Formula & Case & Method & Distance from the Se atom to its nearest neighbour, O (charge +6) [Å] & Displacement of the Se atom from the lattice site (charge +6) [Å] & Distance from the Se atom to its nearest neighbour, O (charge +4) [Å] & Displacement of the Se atom from the lattice site (charge +4) [Å] & Distance from the Se atom to its nearest neighbour, O (charge +2) [Å] & Displacement of the Se atom from the lattice site (charge +2) [Å] \\
\hline
YAG (yttrium aluminium garnet) & substitutional Se impurity at the O site ($\mathrm{Se_{O}}$) & DD-RSH-CAM & 1.67 & 1.22 & 1.72 & 1.17 & 1.79 & 0.73 \\